Q: What does r2SCAN give for triclinic SrZr(PO4)2 (P-1, No. 2)?
A: The elastic stiffness C45 is 2.0 GPa, the elastic stiffness C46 is -7.5 GPa and the elastic stiffness C56 is -12.8 GPa.

Task: estimate the r2SCAN result for triclinic Ba11W4O23 (P1, No. 1).
Answer: electron mass 5° off the a-axis 2.1 m_0, conduction-band effective mass 24° off the ac-plane normal 5.0 m_0 and electron effective mass along a direction 5° from the reciprocal axis c* 8.3 m_0

Task: estimate the r2SCAN result for Ti4CuGa3 (P4/mmm).
Answer: N_3d(E_F) of Ti in states/(eV·Ti atom) 0.73, N_3d(E_F) of Cu in states/(eV·Cu atom) 0.11, N_4s(E_F) of Ga in states/(eV·Ga atom) 0.009 and N_4p(E_F) of Ga in states/(eV·Ga atom) 0.11

Q: What does r2SCAN give for K4Ba3PaO8 (C2/m)?
A: The total spin magnetic moment with spin-orbit coupling is 0.99 μB per formula unit.

Task: estimate the r2SCAN+rVV10 result for triclinic Ag2RuCl6 (P-1, No. 2).
Answer: effective mass of electrons 2.20 m_0

Q: What does r2SCAN+U shifted to the HSE06 gap give for Ca4MnF10 (R-3m)?
A: The direct optical absorption onset E_onset at 1 μm⁻¹ is 7.35 eV, the computed absorption onset relative to the band gap is 0.90 eV, the direct optical absorption onset E_onset at 10 μm⁻¹ is 8.94 eV, the α_direct at λ = 589 nm is 0.00 per μm and the ideal PCE at 0.5 μm absorber thickness (direct transitions only) is 0.0 %.

Task: estimate the r2SCAN result for Mn3Pt7 (C2/m).
Answer: density of states at the Fermi energy 0.66 per eV per atom

Task: estimate the r2SCAN result for trigonal Cm2O2S (P-3m1, No. 164).
Answer: effective mass of electrons 1.10 m_0

Q: What does r2SCAN give for orthorhombic Mg14NiCu (Amm2, No. 38)?
A: The ⟨q_Bader⟩(Ni) is -3.71 e and the ⟨q_Bader⟩(Cu) is -3.07 e.

Task: estimate the r2SCAN+U result for Ca2AlWO6 (P21/c).
Answer: μ_0M 0.11 T

Task: estimate the r2SCAN+rVV10 result for monoclinic Cs3ScSb2Te6 (C2/m, No. 12).
Answer: Sb quadrupolar coupling constant C_Q (absolute value) 10.5 MHz and highest NQR transition frequency for Sb 3.14 MHz

Task: estimate the r2SCAN result for CsK2LiH4 (Cmcm).
Answer: heat of formation -0.30 eV atom⁻¹

Task: estimate the r2SCAN result for tetragonal Ba2AuIn3Ga4 (P-4m2, No. 115).
Answer: Re ε_r at 633 nm wavelength -3.6 and Im(ε) at 633 nm 23

Task: estimate the r2SCAN+rVV10 result for monoclinic TlInS (P21/m, No. 11).
Answer: interband absorption onset energy 0.34 eV, solar absorptance of an opaque sample 55 %, daylight transmission at 10 nm thickness 27 %, hyperbolic window width 0.00 eV and average interband ε₂ between 800 and 2500 nm 10

Task: estimate the r2SCAN result for rhombohedral Ba12IrAg6 (R-3, No. 148).
Answer: barium 5p occupation number per atom 6.0, band center ε_5p − E_F of occupied Ba states -14.60 eV, iridium 5d occupation number per atom 8.9, band center ε_5d − E_F of occupied Ir states -2.22 eV, silver 4d occupation number per atom 9.9 and band center ε_4d − E_F of occupied Ag states -5.12 eV

Task: estimate the r2SCAN result for monoclinic Ag7ZnAl4 (C2/m, No. 12).
Answer: ρ_calc 7.93 g/cc

Task: estimate the r2SCAN result for Ag2AuGa2 (C2/c).
Answer: R at λ = 450 nm 73 %, R at λ = 550 nm 71 %, R at λ = 633 nm 71 % and R at λ = 650 nm 71 %

Q: What does r2SCAN give for D8m V5Si3?
A: The imaginary part of the dielectric constant due to interband transitions at 0.5 eV is 73, the imaginary part of the dielectric constant due to interband transitions at 0.75 eV is 55, the imaginary part of the dielectric constant due to interband transitions at 1 eV is 40, the imaginary part of the dielectric constant due to interband transitions at 1.25 eV is 30, the imaginary part of the dielectric constant due to interband transitions at 1.5 eV is 26 and the imaginary part of the dielectric constant due to interband transitions at 2 eV is 21.

Q: What does r2SCAN give for monoclinic CsNa2(CO3)2 (C2/m, No. 12)?
A: The heat of formation is -1.69 eV atom⁻¹.

Task: estimate the r2SCAN result for monoclinic SrRuF5 (C2/c, No. 15).
Answer: heat of formation -2.86 eV atom⁻¹

Task: estimate the r2SCAN result for Sr4Pt (Pm-3m).
Answer: platinum electric field gradient (V_zz) 0.00 ×10²¹ V/m²

Task: estimate the r2SCAN+rVV10 result for trigonal NaTlCaCl6 (P-31c, No. 163).
Answer: calcium electric field gradient (V_zz) 0.66 ×10²¹ V/m², Ca-site field-gradient asymmetry parameter 0.00, Ca quadrupolar coupling constant C_Q (absolute value) 0.650 MHz, highest NQR transition frequency for Ca 0.139 MHz, chlorine electric field gradient (V_zz) 12.6 ×10²¹ V/m² and Cl-site field-gradient asymmetry parameter 0.51

Q: What does r2SCAN give for HfFePtAl (F-43m)?
A: The plasma energy is 3.32 eV, the rms band velocity at the Fermi level is 4.48 ×10⁵ m/s and the bulk resistivity × electron mean free path is 20.7 ×10⁻¹⁶ Ω m².

Task: estimate the r2SCAN shifted to the HSE06 gap result for PrYCu2O2S2 (P4mm).
Answer: ordinary refractive index at 589 nm 2.68 and index of refraction for c-polarized light (589 nm) 2.52